hybrid DFT (HSE06) predicts that La₂ScAlO₆ (space group P4/mmm, tetragonal) has a calculated E_g^dir of 4.356 eV.

DFT (LDA) gives AlB₃N₄ (space group P6̄m2, hexagonal) a calculated E_g^dir of 2.289 eV.

GW (G₀W₀@PBE) predicts that KLiSe (space group P4/nmm, tetragonal) (+1.6% strain along the [100] axis, no transverse cell relaxation) has a calculated E_g^dir of 4.192 eV.

HSE06@PBE predicts that Li₂HfMoO₆ (space group R3, rhombohedral) (uniaxial [0001] strain of -1%) has a calculated E_g^dir of 4.456 eV.